Simulation summary

- cyclo[C(CHCH₃)CHCHCHCHCH]* + O* → cyclo[C(CHCH₂)CHCHCHCHCH]* + OH* on Ru(101̄1): harmonic transition-state theory on r2SCAN+rVV10//rev-vdW-DF2 (remark: the same calculation in rev-vdW-DF2 missed its lab check on barriers) common logarithm of the rate constant of the forward reaction in s⁻¹ per site, at 200 °C and unit coverages 0.3, common logarithm of the rate constant of the forward reaction in s⁻¹ per site, at 300 °C and unit coverages 2.5, common logarithm of the rate constant of the forward reaction in s⁻¹ per site, at 400 °C and unit coverages 4.0, log10 of the site-normalized backward rate constant in s⁻¹ at unit coverages, 300 °C 1.9
- the reaction CH3CH* → CH3* + CH* on Si-terminated PtSi(011) (axes b < a < c): harmonic transition-state theory on rev-vdW-DF2 (remark: this method missed its lab check on barriers) log₁₀ of the forward rate constant k_f (s⁻¹) at 200 °C -10.5, log₁₀ of the forward rate constant k_f (s⁻¹) at 300 °C -6.3, log₁₀ of the forward rate constant k_f (s⁻¹) at 400 °C -3.4
- CH₃CH₂OH* dissociation to CH₃CH₂O* + H* on Br/Mo(110) with 5.3 Br atoms/nm², 1.12 nm² surface supercell: harmonic transition-state theory on rev-vdW-DF2 (remark: this method missed its lab check on clean surfaces' barriers; the layer rearranges into a higher form than its reference, and a lower one may exist) log₁₀ of the forward rate constant k_f (s⁻¹) at 200 °C 8.9, log₁₀ of the forward rate constant k_f (s⁻¹) at 300 °C 9.5, log₁₀ of the forward rate constant k_f (s⁻¹) at 400 °C 10.0, log10 of the site-normalized backward rate constant in s⁻¹ at unit coverages, 300 °C -0.7
- Rh(111)-mediated conversion of Rh(acac)(CO)* to Rh(CO)* and acac*, acac: acetylacetonate: harmonic transition-state theory on RPBE//rev-vdW-DF2 log₁₀ of the forward rate constant k_f (s⁻¹) at 200 °C 5.1, log₁₀ of the forward rate constant k_f (s⁻¹) at 300 °C 6.7, log₁₀ of the forward rate constant k_f (s⁻¹) at 400 °C 7.8, log10 of the site-normalized backward rate constant in s⁻¹ at unit coverages, 300 °C 11.9
- dissociation of adsorbed NH₃ to adsorbed NH₂ and H on Ir(111) with 1.9 preadsorbed acetylacetonate ligands per nm², 1.61 nm² cell, acac: acetylacetonate: harmonic transition-state theory on rev-vdW-DF2 (remark: this method missed its lab check on clean surfaces' barriers) log₁₀ of the forward rate constant k_f (s⁻¹) at 200 °C 1.2, log₁₀ of the forward rate constant k_f (s⁻¹) at 300 °C 3.3, log₁₀ of the forward rate constant k_f (s⁻¹) at 400 °C 4.8, log10 of the site-normalized backward rate constant in s⁻¹ at unit coverages, 300 °C 7.3
- CH₃CH_ad → CH₂CH_ad + H_ad on δ-Ni₂Si (100) (Ni-terminated, axes b < a < c): harmonic transition-state theory on r2SCAN+rVV10//rev-vdW-DF2 (remark: the same calculation in rev-vdW-DF2 missed its lab check on barriers) log₁₀ of the forward rate constant k_f (s⁻¹) at 200 °C 11.5, log₁₀ of the forward rate constant k_f (s⁻¹) at 300 °C 11.7, log₁₀ of the forward rate constant k_f (s⁻¹) at 400 °C 11.8, log10 of the site-normalized backward rate constant in s⁻¹ at unit coverages, 300 °C 9.9